Computed values

[r2SCAN+rVV10] Pb2BiTaO6 [Pmm2]: mean electron mass = 0.54 electron masses
[revPBE] Mg2HfZrO6 [P4/mmm]: mean electron mass = 0.26 electron masses
[DFT-LDA] HgZnS2 [P3m1]: mean electron mass = 0.06 electron masses
[MS2] In6Se5S, 2D slab, isotropic in-plane strain of +1%: mean electron mass = 0.20 electron masses